Computed values

Compound  Case  Functional  Remark  Result
unsupported 2-cation-layer HfO2 (110) slab cleaved from the tetragonal P42/nmc phase  indices referred to a 3.6 × 3.6 × 5.2 Å cell, in-plane lattice parameters optimized, as-cut areas used, clean surfaces, symmetry-constrained  r²SCAN+rVV10  not checked against measurements; the film left that phase as it relaxed, and what it became depends on the search  mean bond length in cation layer 1 (counted from the surface, mean of both faces) 2.160 Å
free-standing ZrO2 slab (parent phase: monoclinic P21/c, orientation: (111), cation layers: 8)  4 H2O(ads) per side per cell, cell area 49 Å²  r²SCAN+rVV10  not checked against measurements  mean bond length in cation layer 1 (counted from the surface, mean of both faces) 2.145 Å; mean bond length in cation layer 2 (counted from the surface, mean of both faces) 2.140 Å; mean bond length in cation layer 3 (counted from the surface, mean of both faces) 2.142 Å; mean bond length in cation layer 4 (counted from the surface, mean of both faces) 2.143 Å